{"formula": "the gas-phase dissociative electron attachment e⁻ + Ga(vinyl) → Ga⁻ + C2H3", "xc": "CCSD(T)//ωB97X-D3(BJ)", "remark": "not checked against measurements; an atom's spin-orbit lowering may be too small", "0 K thermochemical threshold energy [eV]": 2.79}
{"formula": "W(110) + 8.0 F nm⁻² (terrace)", "case": "etch step *WOF + *F → WOF2(g) (the W is an adatom, and takes F from the terrace), surface unit cell of 1.13 nm²", "xc": "transition-state theory on rev-vdW-DF2//r2SCAN+rVV10", "remark": "not checked against measurements; a higher saddle may lie on the way; other bonds change too; the products lie above the transition state; the saddle may be that of another motion", "log10 of the barrier-crossing rate constant in s⁻¹ at 25 °C": -1.0, "log10 of the barrier-crossing rate constant in s⁻¹ at 250 °C": 4.9, "log10 of the barrier-crossing rate constant in s⁻¹ at 600 °C": 8.0}
{"formula": "TiN(111), with a full layer of O in the places of the next N, and H on one O in three", "case": "tetrakis(dimethylamido)hafnium adsorbed on a full inhibitor layer of trimethoxy(propyl)silane (bound by Si(nPr)(OMe)3 + H* → SiC5H13O2* + CH4O; 1.8 per nm²), less one molecule per cell,, 1.62 nm² cell", "xc": "r2SCAN+rVV10", "remark": "not checked against measurements", "adsorption energy for molecular (undissociated) adsorption, negative if favorable [eV]": -1.02}
{"formula": "gas-phase reaction SiCl3(NEt2) → SiCl3 + NEt2", "xc": "a collision-limit estimate on CCSD(T)//PBE0-D3(BJ)", "remark": "not checked against measurements", "common logarithm of an upper bound on the high-pressure-limit rate constant in s⁻¹ at 200 °C": -25.6, "common logarithm of an upper bound on the high-pressure-limit rate constant in s⁻¹ at 300 °C": -17.7, "common logarithm of an upper bound on the high-pressure-limit rate constant in s⁻¹ at 400 °C": -12.1}
{"formula": "the reaction Ta(NH)F4* → TaF4* + NH* on N-terminated ε-TaN(10-11)", "xc": "r2SCAN+rVV10//rev-vdW-DF2", "remark": "the same calculation in rev-vdW-DF2 missed its lab check", "Ea from the adsorbed reactant [eV]": 0.57}
{"formula": "CH3NH2* → CH3NH* + H* on Hf/N-terminated HfN(100)", "xc": "rev-vdW-DF2", "remark": "not checked against measurements; the program warned about an electronic state", "reaction energy with each species adsorbed separately [eV]": -0.34}
{"formula": "anatase TiO2 supercell of 8 formula units with 1 Ti replaced by Sr and 2 H added interstitially", "case": "minimum-energy configuration among those examined, no residual stress, sp. gr. P2, anatase parent-cell axes (a ≤ b), monodomain at constant strain and 0 K", "xc": "r2SCAN+rVV10 with PBEsol's Born charges and ε∞", "remark": "this method missed its lab check", "lowest principal value of the static dielectric constant κ": 23.7, "second-largest eigenvalue of the total (electronic + ionic) dielectric tensor": 33.0, "static dielectric constant εs (largest principal component)": 37.3}
{"formula": "otherwise H-covered Si(001)-2×1", "case": "band of the Si-Si stretch of SiH3 bonded to Si (mixed with the motion of the slab's own bonds; one mode per cell) at the reacting site after the step Si2H6(g) → SiH3* + SiH3* (at neighbouring atoms of two dimers in one row (bare Si and bare Ge)), 2.4 nm² cell", "xc": "rev-vdW-DF2", "remark": "not checked against measurements; the product may have lower forms; less sure, as it couples to atoms that were held", "IR intensity per cell with the field normal to the surface [km/mol]": 0.1}
{"formula": "amorphous HfSiO4 network", "case": "reaction Si-O + H2O → Si-OH + H-O of one molecule with one Si-O bond, single typical site, bond length 1.61 Å, target Si coordination: 4 O, leaving O coordination: 1 Si and 2 Hf, angles to the bond at O: 96°, 159°", "xc": "r2SCAN+rVV10", "remark": "not checked against measurements; a learned potential made the glass; other bonds change too; the search is unsure in glasses with a metal", "pre-reactive complex energy relative to the separated reactants (free molecule and empty glass) [eV]": 0.04}
{"formula": "an isolated pair of neutral Y and W atoms", "case": "lowest electronic state found, positive if the W end is positive", "xc": "scalar-relativistic r2SCAN", "dipole moment μ at an interatomic distance of 1.4 Å [D]": -0.61, "dipole moment μ at an interatomic distance of 1.5 Å [D]": -1.01, "dipole moment μ at an interatomic distance of 1.6 Å [D]": -1.50, "dipole moment μ at an interatomic distance of 1.8 Å [D]": -4.32, "dipole moment μ at an interatomic distance of 2 Å [D]": -4.19, "dipole moment μ at an interatomic distance of 2.2 Å [D]": -3.46}
{"formula": "C on B's site in free-standing monolayer h-BN", "xc": "HSE06 hybrid DFT", "remark": "the conduction band edge is a weakly bound state; such values missed their lab check", "charge-state transition level (0/+) under the CBM [eV]": 2.64, "charge-state transition level (-/0) under the CBM [eV]": -0.19}
{"formula": "pristine Ru(0001)", "case": "reaction [C6H5N]H* + Hf(NMe2)4 → [C6H5N]Hf(NMe2)3* + HNMe2 (Hf(NMe2)4 = tetrakis(dimethylamido)hafnium) at a full inhibitor layer of aniline (bound by aniline → C6H6N* + ½ H2; 1.9 per nm²), in-plane cell area 1.57 nm², pressure of the gas 10 Pa", "xc": "transition-state theory on rev-vdW-DF2//r2SCAN+rVV10", "remark": "not checked against measurements; with estimated vibrations", "lg(k/s⁻¹) for the reaction starting from the adsorbed state, 250 °C": 7.4}
{"formula": "InGaZnO4", "sg": "P2/m, #10", "case": "gallium antisite on the zinc site neighboring a nitrogen substitutional on oxygen, Ga and Zn ordered in rows, charge +1, spin 1/2, on the O site with 2 Ga and 2 Zn at a mean 2.03 Å, about Cs symmetry, nucleus: O with 1 Ga at 1.91 Å and 3 In at 2.20 to 2.21 Å, 2.8 Å from the atom with the most spin", "xc": "HSE06 hybrid DFT", "¹⁷O A-tensor eigenvalue of smallest magnitude [MHz]": -1.88, "¹⁷O principal hyperfine coupling constant (middle by magnitude) [MHz]": -2.03, "¹⁷O HFC principal value Aii (greatest in magnitude) [MHz]": -17.0, "core contribution to the ¹⁷O Fermi contact term [MHz]": 3.98}
{"formula": "amorphous phase of In-Ga-Zn-O with 2:1:3 cation stoichiometry", "case": "O atom (bonded to 1 In, 1 Ga and 1 Zn; 3.61 Å from the defect) at interstitial H (charge +1; as a hydroxyl; nearest metals Zn at 2.3 Å, In at 2.3 Å, Zn at 2.4 Å, Ga at 2.7 Å and Zn at 3.0 Å)", "xc": "HSE06 on r2SCAN geometries", "remark": "such values missed their lab check; a learned potential made the glass", "C_Q(¹⁷O) [MHz]": 4.41}
{"formula": "surface-bound NH on aluminum-terminated Al3Ti(110)", "xc": "r2SCAN+rVV10//rev-vdW-DF2", "remark": "the same calculation in rev-vdW-DF2 missed its lab check", "energy of formation from NH3(g) and H2(g) [eV]": -1.08}
{"formula": "the gas-phase dissociative electron attachment e⁻ + AlCl3 → AlCl2⁻ + Cl", "xc": "B2GP-PLYP-D3(BJ)//ωB97X-D3(BJ)", "remark": "not checked against measurements", "0 K thermochemical threshold energy [eV]": 2.63}
{"formula": "methylated amorphous SiO2 (a model of SiOCH), with 2.8 Si-CH3 and 1.4 OH per nm²", "case": "reaction [C8H17O3P]H* + Ru(EtCp)2 → [C8H17O3P]Ru(EtCp)* + EtCpH (Ru(EtCp)2 = bis(ethylcyclopentadienyl)ruthenium) at a full inhibitor layer of octylphosphonic acid (bound by OctPO3H2 + OH* → PC8H18O3* + H2O; 0.7 per nm²), 1.45 nm² cell", "xc": "rev-vdW-DF2//r2SCAN+rVV10", "remark": "not checked against measurements; one patch of a glass that a learned potential made; the separated products may be too high; the slab may have a lower form", "reaction energy from the separated reactants to the separated products [eV]": 1.90}
{"formula": "gaseous FeBr2⁺", "case": "sextet, cation of: iron dibromide", "xc": "B2GP-PLYP-D3(BJ)//ωB97X-D3(BJ)", "remark": "the quartet is spin-contaminated, so the true gap may differ much", "electronic energy of the quartet relative to the sextet [eV]": 0.72}
{"formula": "gas-phase dissociation HNMe2⁺ → CH2NHMe + H⁺", "case": "parent molecule: dimethylamine", "xc": "ωB97M-V//ωB97X-D3(BJ)", "remark": "not checked against measurements", "D(0 K) [eV]": 9.13}
{"formula": "CH3COOH + Si(OH)4 → Si(OH)3(OC(O)(CH3)) + H2O in water", "case": "1 molar in pure water, molecules treated as undissociated, explicit solvent omitted", "xc": "r2SCAN-D4/SMD//B3LYP-D4", "remark": "checked against only a few measurements", "ΔrG(25 °C) [kJ/mol]": 24.7}
{"formula": "Zr4Al3", "sg": "P6/mmm", "case": "0.2 at.% excess Zr", "xc": "r2SCAN + dilute-defect thermodynamics", "remark": "this method missed its lab check on diffusion in compounds; uses lower magnetic states in which it wasn't relaxed", "apparent basal-plane diffusion activation energy at 300 °C, Zr antisite–vacancy complex mechanism, formation plus migration [eV]": 2.43, "total effective activation energy for diffusion perpendicular to the c axis by vacancy pairs (divacancies) at 300 °C, formation plus migration [eV]": 5.62}
{"formula": "CrB-type NiB", "xc": "r2SCAN + SOC", "remark": "not checked against measurements", "G/A (ballistic) across (001) [×10¹⁵ S/m²]": 0.826, "G/A (ballistic) across (100) [×10¹⁵ S/m²]": 0.578, "G/A (ballistic) across (010) [×10¹⁵ S/m²]": 0.701, "G/A (ballistic) across (110) [×10¹⁵ S/m²]": 0.598, "G/A (ballistic) across (101) [×10¹⁵ S/m²]": 0.667, "G/A (ballistic) across (011) [×10¹⁵ S/m²]": 0.780}
{"formula": "wurtzite Al0.67Sc0.33N with 4.17% In on the cation sublattice", "case": "fully relaxed Al30Sc16In2N48 supercell, one special quasi-random structure", "xc": "GGA-PBEsol", "remark": "the same calculation in r2SCAN+rVV10 missed its lab check", "square of the thickness-mode electromechanical coupling factor kt [%]": 23.0}
{"formula": "amorphous phase of In-Ga-Zn-O with 2:1:2 cation stoichiometry", "case": "O atom (bonded to 3 In and 1 Zn; 3.05 Å from the defect) at an O vacancy holding one H (charge -1; as H on metal; the missing O was bonded to 2 In, 1 Ga and 1 Zn; nearest metals Zn at 1.9 Å, In at 2.0 Å, In at 2.5 Å, Ga at 2.6 Å and Zn at 3.2 Å)", "xc": "r2SCAN meta-GGA", "remark": "such values missed their lab check; a learned potential made the glass; metals trap two of the electrons, and in HSE06 such forms are almost never as stable as charge +1", "C_Q(¹⁷O) [MHz]": 2.30, "electric-field-gradient (EFG) asymmetry η": 0.38}